First-principles data

Q: What does transition-state theory on HSE06-D3(BJ)//r2SCAN+rVV10 give for RuO4 adsorbed on aminated m-HfO2(001) slab carrying bridge-bonded NH2 (3.8 nm⁻²) and bridge-bonded OH (3.8 nm⁻²) (in-plane cell area 1.06 nm², pressure of the gas 10 Pa) (remark: not checked against measurements; includes a rearrangement of the surface; the slab has a lower form)?
A: The log10 of the equilibrium site occupancy (fraction of sites) by the intact molecule at 250 °C, neglecting reactions is -8.4.

Q: What does transition-state theory on HSE06-D3(BJ)//r2SCAN+rVV10 give for dicobalt hexacarbonyl tert-butylacetylene adsorbed on a full inhibitor layer of (dimethylamino)trimethylsilane (bound by SiMe3(NMe2) + H* → SiC3H9* + C2H7N; 2.8 per nm²), less one molecule per cell, on a-SiO2 with an OH site density of 4.1 sites/nm² (in-plane cell area 1.45 nm², pressure of the gas 10 Pa) (remark: not checked against measurements; one patch of a glass that a learned potential made; the slab has a lower form; with estimated vibrations)?
A: The log10 of the equilibrium site occupancy (fraction of sites) by the intact molecule at 250 °C, neglecting reactions is -6.8.

Task: estimate the transition-state theory on rev-vdW-DF2//r2SCAN+rVV10 result for triisobutylaluminium adsorbed on a full inhibitor layer of butanethiol (bound by BuSH → C4H9S* + ½ H2; 6.1 per nm²) on clean (110) surface of tungsten (in-plane cell area 1.48 nm², pressure of the gas 10 Pa) (remark: not checked against measurements; with estimated vibrations).
Answer: log10 of the equilibrium site occupancy (fraction of sites) by the intact molecule at 250 °C, neglecting reactions -11.6

Q: What does transition-state theory on r2SCAN+rVV10 give for tricarbonyl(cycloheptatriene)molybdenum adsorbed on a full inhibitor layer of bis(dimethylamino)dimethylsilane (bound by SiMe2(NMe2)2 → SiC4H12N* + C2H6N*; 1.1 per nm²), less one molecule per cell, on TiN(100) (clean surface) (in-plane cell area 1.78 nm², pressure of the gas 10 Pa) (remark: not checked against measurements; with estimated vibrations)?
A: The log10 of the equilibrium site occupancy (fraction of sites) by the intact molecule at 250 °C, neglecting reactions is 0.0.

Task: estimate the transition-state theory on r2SCAN+rVV10 result for bis(ethylcyclopentadienyl)ruthenium adsorbed on a full inhibitor layer of (dimethylamino)dimethyl(3,3,3-trifluoropropyl)silane (bound by SiMe2(C2H4CF3)(NMe2) → SiC7H15NF3* + ½ H2; 1.9 per nm²), less one molecule per cell, on clean (0001) surface of ruthenium (in-plane cell area 1.57 nm², pressure of the gas 10 Pa) (remark: not checked against measurements; with estimated vibrations).
Answer: log10 of the equilibrium site occupancy (fraction of sites) by the intact molecule at 250 °C, neglecting reactions 0.0

Q: What does transition-state theory on rev-vdW-DF2//r2SCAN+rVV10 give for HfCl4 adsorbed on a full inhibitor layer of benzoic acid (bound by PhCOOH → C7H5O2* + ½ H2; 5.4 per nm²), less one molecule per cell, on clean (111) surface of copper (in-plane cell area 1.48 nm², pressure of the gas 10 Pa) (remark: not checked against measurements; with estimated vibrations)?
A: The log10 of the equilibrium site occupancy (fraction of sites) by the intact molecule at 250 °C, neglecting reactions is -10.5.

Q: What does transition-state theory on rev-vdW-DF2//r2SCAN+rVV10 give for bis(cyclopentadienyl)dihydridomolybdenum adsorbed on a full inhibitor layer of acetic acid (bound by AcOH + NH2* → C2H3O2* + NH3; 4.3 per nm²) on a-Si3N4 with 4.3 NH2/nm² and 4.3 NH/nm² (in-plane cell area 1.16 nm², pressure of the gas 10 Pa) (remark: not checked against measurements; one patch of a glass that a learned potential made; the slab has a lower form; with estimated vibrations)?
A: The log10 of the equilibrium site occupancy (fraction of sites) by the intact molecule at 250 °C, neglecting reactions is -6.7.